DFT results

Calculations on orthorhombic Pb$_2$ZrBaO$_7$ (Imma) with DFT (PBEsol) yield a lattice parameter a of 7.439 Å, a b-axis lattice constant of 7.690 Å, a lattice constant c of 11.15 Å, a mass density of 7.862 g/cm3 and a mean nearest-neighbour distance of 2.193 Å. Calculations on trigonal CoFe$_5$Se$_6$ (P-3m1) with DFT (PBE) yield a lattice parameter a of 3.803 Å, a lattice constant c of 15.15 Å, a mass density of 7.107 g/cm3, a mean nearest-neighbour distance of 2.488 Å, a min. Se–1NN distance of 2.499 Å and a largest Se–ligand distance in the first coordination shell of 2.588 Å. With DFT (r2SCAN), we obtain for monoclinic WTa$_5$N$_3$ (Cm) (under biaxial strain of -3% in the (100) plane) a lattice parameter a of 5.399 Å, a b-axis lattice constant of 8.835 Å, a lattice constant c of 4.788 Å, a mass density of 16.44 g/cm3, a mean nearest-neighbour distance of 2.099 Å and a min. N–1NN distance of 2.089 Å. With DFT (PBE), we obtain for NaPt3Al (P6/mmm) (+2% uniaxial strain along [0001]) a lattice parameter a of 5.484 Å, a lattice constant c of 6.803 Å, a mass density of 11.91 g/cm3, a mean nearest-neighbour distance of 2.637 Å, a min. Pt–1NN distance of 2.513 Å and a largest Pt–ligand distance in the first coordination shell of 2.513 Å.